## Rb3TiF7 [P4/mbm], +1% biaxial strain in the (001) plane, other dimensions held
SevenNet-l3i5 (machine-learned potential) results
strain energy Es: 0.518 meV atom⁻¹
average in-plane stress (tensile positive): 0.427 GPa

## gallium nitride, -0.5% uniaxial deformation along [11-20]
PET-OMat-S+D3(BJ) (machine-learned potential) results
strain energy Es: 0.258 meV atom⁻¹
stress along the uniaxial loading direction (positive for tension): -1.473 GPa

## ordered Ge₀.₇₅Si₀.₂₅ [P-4m2], +0.75% uniaxial deformation along [100]
Tersoff (force field) results
strain energy Es: 0.554 meV atom⁻¹
stress along the uniaxial loading direction (positive for tension): 1.083 GPa

## rutile tin dioxide [P4₂/mnm], -0.75% uniaxial deformation along [100]
DFT-r2SCAN results
strain energy Es: 0.341 meV atom⁻¹
stress along the uniaxial loading direction (positive for tension): -1.004 GPa